Simulation summary

We ran PBEsol on Hf4AuSiC2 [P-6m2] and found that its density of states N(E) averaged over approximately E_F ± 0.2 eV is 0.472 states/eV per atom, its Voigt–Reuss–Hill shear modulus is 82.87 GPa, its Young's modulus E in the Hill approximation is 214.4 GPa, its elastic modulus C11 is 291.4 GPa, its elastic modulus C12 is 102.3 GPa and its elastic modulus C13 is 116.6 GPa.

We ran TPSS on MoCoP [P-62m] and found that its density of states N(E) averaged over approximately E_F ± 0.2 eV is 0.676 states/eV per atom.

We ran PBEsol+DMFT on NaLi2MoF6 [R-3] and found that its largest local d moment surviving at long times in the paramagnet is 2.877 μB and its maximum short-time (τ = 0) d-shell moment is 2.969 μB.

When Ta2Ru [I4/mcm] is calculated with MS-PBEl, the density of states N(E) averaged over approximately E_F ± 0.2 eV is 0.928 states/eV per atom.

We ran HSE06 on Ti3Mn [Immm] and found that its density of states N(E) averaged over approximately E_F ± 0.2 eV is 0.447 states/eV per atom and its avg. Fermi velocity v_F is 4.246 10⁵ m/s.

When Al4PAsSb2 [P3m1] is calculated with HSE06, the average volume per atom is 25.3 Å3/atom.

When zinc-blende ZnS [F-43m] is calculated with LDA, the calculated E_gap is 2.06 eV. As measured, it has a band gap of 3.68 eV (zinc blende, direct, bulk).

When AgSnGaF6 [P3] (biaxially strained by +3% in the (0001) plane, cell otherwise fixed) is calculated with r2SCAN (remark: doubtful: two programs disagree under PBEsol), the mean nearest-neighbor separation is 2.020 Å and the distance from silver to the furthest atom in its first coordination sphere is 2.629 Å.

We ran HSE06 on Pd2PtAg [P4/mmm] and found that its heat of formation is -0.04 eV per atom.

We ran MACE-MPA-0 (machine-learned potential) on BaLaCd2Sn2 [P-3m1] (remark: without LO-TO splitting) and found that its top zone-centre optical mode is 145 cm-1.

When PtNi [R-3m] (under biaxial strain of +1% in the (11-20) plane) is calculated with GAM, the average volume per atom is 14.0 Å3/atom.

We ran B3PW91 on CsKPdCl4 [Pmmm] (biaxially strained by +3% in the (001) plane, cell otherwise fixed) and found that its calculated lowest direct band-gap energy E_dir is 3.580 eV.